- monoclinic Nb-Pt compound Nb$_4$Pt (space group C2/m, no. 12): r²SCAN mean distance from the Pt site to its 14 nearest neighbours 3.006 Å
- Mo3Pt (space group P2/m): r²SCAN mean distance from the Pt site to its 14 nearest neighbours 2.924 Å